Calculated properties

When orthorhombic strontium zirconate (#74) is calculated with DFT (PBE), the structural energy difference relative to the Pm-3m form is -38.72 meV/atom.